compound; system; theory; remark; d(O_ads–Hf_surf), shortest [Å]; d(H_ads–O_surf), shortest [Å]; d(H_ads–S_surf), shortest [Å]; sum of the Bader net atomic charges over the adsorbed molecule [e]
amorphous HfO2 surface bearing 6.7 OH groups per nm²; "H2O adsorbed on a full inhibitor layer of 1-octanethiol (bound by OctSH + OH* → C8H17S* + H2O; 4.2 per nm²), A = 1.19 nm² per cell"; r²SCAN+rVV10; one patch of a glass that a learned potential made; 2.31; 1.75; 2.61; -0.01